Simulation summary

crystal	space group	system	experimental value	functional	remark	result
SnCdF4	R-3m	-	-	DFT-PBEsol	-	hole mass (harmonic mean over directions) 3.123 m_e; shear modulus (Hill average) 22.00 GPa; Young's modulus (Hill average) 61.28 GPa; elastic constant C11 116.1 GPa; elastic constant C12 83.50 GPa
AlPSe$_{4}$	I222, no. 23	-	-	DFT (r2SCAN)	-	hole mass (harmonic mean over directions) 1.343 m_e
Sc2BN3	P63mc	-	-	DFT-PBEsol	-	hole mass (harmonic mean over directions) 2.562 m_e
PbGe$_{2}$SiTe$_{5}$	Cm, no. 8	-	-	GLLB-SC	doubtful: the gap is so narrow that the bands may be inverted	hole mass (harmonic mean over directions) 0.207 m_e
Li5HfP3	C2/c	-	-	DFT-PBE	doubtful	hole mass (harmonic mean over directions) 0.860 m_e
LuYAl2O6	P4/mmm	-	-	DFT-PBEsol	-	hole mass (harmonic mean over directions) 0.723 m_e
WSSe	P$\bar{6}$m2, no. 187	biaxially strained by -3% in the (0001) plane	-	SCAN	-	hole mass (harmonic mean over directions) 0.631 m_e
Bi2FeAlO6	R3, #146	-	-	DFT-PBEsol	doubtful	hole mass (harmonic mean over directions) 4.591 m_e
yttrium orthoaluminate	R32, no. 155	-	-	DFT-PBEsol	doubtful	hole mass (harmonic mean over directions) 1.678 m_e
zinc-blende gallium nitride	-	biaxially strained by +3% in the (110) plane	unstrained GaN (wurtzite, P63mc): hole mass = 0.8 m_e (approximate)	DFT-PBEsol	-	hole mass (harmonic mean over directions) 0.312 m_e; energy relative to the unstrained cell 24.69 meV/atom; mean in-plane stress, positive in tension 11.29 GPa
Ta$_{2}$LaLuO$_{8}$	P2, no. 3	-	-	DFT-PBE	doubtful	hole mass (harmonic mean over directions) 2.446 m_e
14H-silicon carbide	-	under uniaxial strain of +1.6% in the [1$\bar{1}$00] direction	unstrained SiC (α, hexagonal, P63mc): hole mass = 1 m_e	GFN1-xTB (tight binding)	-	hole mass (harmonic mean over directions) 0.882 m_e
SnTiSr$_{2}$O$_{6}$	Fm$\bar{3}$m, no. 225	biaxially strained by -2% in the (001) plane	-	DFT-PBEsol	doubtful	hole mass (harmonic mean over directions) 1.087 m_e
SnPbSSe	Amm2, no. 38	under uniaxial strain of -0.8% in the [100] direction	-	rev-vdW-DF2	-	hole mass (harmonic mean over directions) 0.140 m_e; energy relative to the unstrained cell 0.298 meV/atom; uniaxial stress, positive in tension -0.429 GPa
Ag3AsS3	C2/c	-3% uniaxial strain along [001]	-	DFT (LDA)	-	hole mass (harmonic mean over directions) 0.839 m_e
K$_{3}$ClI$_{2}$	P$\bar{3}$m1, no. 164	-	-	DFT-PBEsol	-	hole mass (harmonic mean over directions) 1.127 m_e; shear modulus (Hill average) 7.12 GPa; Young's modulus (Hill average) 18.21 GPa; elastic constant C11 22.42 GPa; elastic constant C12 8.00 GPa
In$_{6}$P$_{5}$As	P3m1, no. 156	-	-	DFT-PBEsol	doubtful: the gap is so narrow that the bands may be inverted	hole mass (harmonic mean over directions) 0.084 m_e
rhodium trifluoride	R$\bar{3}$c, no. 167	-	-	RPBE	-	hole mass (harmonic mean over directions) 2.913 m_e
monoclinic hafnium oxide	-	under uniaxial strain of -3% in the [001] direction	-	optB88-vdW	doubtful	hole mass (harmonic mean over directions) 2.692 m_e
ZrLa$_{2}$MgO$_{6}$	P2$_{1}$/c, no. 14	under uniaxial strain of +0.75% in the [100] direction	-	DFT-PBEsol	doubtful	hole mass (harmonic mean over directions) 1.701 m_e
β-bismuth monoiodide	-	biaxially strained by +3.6% in the (100) plane	-	r2SCAN+D3(BJ)	doubtful	hole mass (harmonic mean over directions) 0.358 m_e
Zn2SeTe	P3m1	+2% biaxial strain in the (10-10) plane	-	DFT-PBE	doubtful: the gap is so narrow that the bands may be inverted	hole mass (harmonic mean over directions) 0.156 m_e
RuLaSr$_{2}$O$_{6}$	R$\bar{3}$, no. 148	-	-	DFT-PBEsol	doubtful: the gap is so narrow that the bands may be inverted	hole mass (harmonic mean over directions) 3.523 m_e
γ-tin nitride	-	-	-	DFT-PBEsol	doubtful	hole mass (harmonic mean over directions) 0.793 m_e
ordered W$_{0.75}$Mo$_{0.25}$S$_{2}$	Imm2, no. 44	-	-	PBE+D3(BJ)	-	hole mass (harmonic mean over directions) 0.659 m_e
NbTaSc$_{2}$O$_{8}$	Immm, no. 71	-	-	DFT (r2SCAN)	-	hole mass (harmonic mean over directions) 2.060 m_e
ordered In$_{0.2}$Al$_{0.8}$P	R3m, no. 160	under uniaxial strain of +0.5% in the [0001] direction	-	DFT-PBEsol	-	hole mass (harmonic mean over directions) 0.359 m_e; energy relative to the unstrained cell 0.223 meV/atom; uniaxial stress, positive in tension 0.688 GPa
ordered W$_{0.75}$Mo$_{0.25}$Se$_{2}$	Pmm2, no. 25	biaxially strained by +0.75% in the (010) plane	-	GFN1-xTB (tight binding)	-	hole mass (harmonic mean over directions) 0.710 m_e; energy relative to the unstrained cell 1.308 meV/atom; mean in-plane stress, positive in tension 1.405 GPa
AgSeVO$_{5}$	Pbcm, no. 57	biaxially strained by -1.5% in the (100) plane	-	DFT-PBEsol	-	hole mass (harmonic mean over directions) 2.563 m_e; energy relative to the unstrained cell 2.223 meV/atom; mean in-plane stress, positive in tension -1.575 GPa
Zr$_{2}$SiN$_{4}$	I$\bar{4}$2d, no. 122	-	-	DFT-PBE	-	hole mass (harmonic mean over directions) 1.091 m_e
ZnMgSi$_{2}$O$_{6}$	R3, no. 146	-	-	DFT-PBEsol	doubtful	hole mass (harmonic mean over directions) 2.194 m_e
CO2	P6222	at 9 GPa	-	DFT-PBEsol	doubtful	hole mass (harmonic mean over directions) 1.634 m_e